Calculated properties

[DFT-r2SCAN] La2YAg (Imm2): electrons per atom (filled shells, La 5d) = 2.4, band centre from the Fermi level (filled shells, La 5d) = -1.01 eV, electrons per atom (filled shells, La 4f) = 0.1, band centre from the Fermi level (filled shells, La 4f) = -0.68 eV, electrons per atom (filled shells, Y 4d) = 1.9, band centre from the Fermi level (filled shells, Y 4d) = -0.92 eV
[r2SCAN+rVV10] Hg2IrBr8 (C2/m): electron mass within layers = 17 m_e, electron density of states mass = 8.6 m_e, effective density of conduction states at 300 K = 6.3e+20 per cm³, distance to the next conduction band of its spin = 1.91 eV, hole mass = 3.1 m_e, hole mass within layers = 3.1 m_e
[DFT-r2SCAN] LiVN2 (I-42d): volume = 11.2 Å³/atom
[DFT-r2SCAN] Zr6SiTe2 (P-62m): unscreened plasma energy of free electrons = 2.09 eV, lowest plasmon = 17.63 eV, plasmonic quality −ε1/ε2 at 633 nm = 0.16, sunlight absorbed by an opaque piece = 43 %, daylight through a 10 nm film = 23 %, width of hyperbolic range = 0.00 eV
[r2SCAN+U] Fe2V4O13 (P21/c): elastic constant (C11) = 77.2 GPa, elastic constant (C12) = 33.2 GPa, elastic constant (C13) = 14.3 GPa, elastic constant (C22) = 108 GPa, elastic constant (C23) = 34.0 GPa, elastic constant (C33) = 108 GPa
[DFT-r2SCAN] Zr6VRh5 (Immm): volume = 17.9 Å³/atom
[r2SCAN + spin-orbit coupling] TaSe2 (C2/m): valence spin splitting = 0.00 meV, valence spin splitting coefficient α = 0.00 eV Å, conduction spin splitting = 0.00 meV, conduction spin splitting coefficient α = 0.00 eV Å
[DFT-r2SCAN] MoRhIr6 (P-6m2): formation energy = -0.14 eV/atom
[DFT-r2SCAN] Pr2ZrSe5 (Pnma) (remark: 4f levels left out): calculated band gap = 1.04 eV
[DFT-r2SCAN] YRhSn (Pnma): mean Bader charge (Y) = 1.67 e, mean Bader charge (Rh) = -1.46 e, mean Bader charge (Sn) = -0.21 e
[DFT-r2SCAN] Zr5Au4In (P4/mmm): mean Bader charge (Zr) = 1.32 e, mean Bader charge (Au) = -1.43 e, mean Bader charge (In) = -0.89 e
[r2SCAN+rVV10] Tl2U3S8 (C2/m): states at the Fermi level per eV per atom of its element (Tl 6s) = 0.004, states at the Fermi level per eV per atom of its element (Tl 6p) = 0.005, states at the Fermi level per eV per atom of its element (U 6d) = 0.028, states at the Fermi level per eV per atom of its element (U 5f) = 0.29, states at the Fermi level per eV per atom of its element (S 3p) = 0.014
[r2SCAN+rVV10] Pd(AsF6)2 (P-1): elastic constant (C11) = 47.7 GPa, elastic constant (C12) = 13.5 GPa, elastic constant (C13) = 17.2 GPa, elastic constant (C22) = 61.1 GPa, elastic constant (C23) = 20.1 GPa, elastic constant (C33) = 42.3 GPa
[r2SCAN+rVV10] C2H4Li2N2O6S (P21/c): formation energy = -1.12 eV/atom
[DFT-r2SCAN] Y2NiIr (Fm-3m): reflectance (450 nm) = 37 %, reflectance (550 nm) = 38 %, reflectance (633 nm) = 50 %, reflectance (650 nm) = 51 %
[DFT-r2SCAN] CuAg2Al6 (Immm): bulk modulus = 97 GPa